Computed values

| Compound | Space group | System | Theory | Remark | Classical capture barrier from the configuration-coordinate curves (hole capture at charge -2) [eV] | Marcus capture barrier (hole capture at charge -2) [eV] |
|---|---|---|---|---|---|---|
| monoclinic hafnium oxide | No. 14 | Pb_Hf defect, spin-polarized, total moment 1 μB at charge state -1 and 0 μB at charge state -2 | HSE | one charge is never the lowest (negative U); the host also self-traps holes; such barriers missed their lab check, and real ones can be far lower | 1.33 | 1.01 |